Calculated properties

DFT (PBE) run on C3NbTa2V in R3m finished: electronic density of states near the Fermi level (within about 0.2 eV) = 0.434 states/eV per atom
DFT (PBEsol) run on Cu2Ni2Ru in C2/m finished: net magnetization = 0.37 μB per atom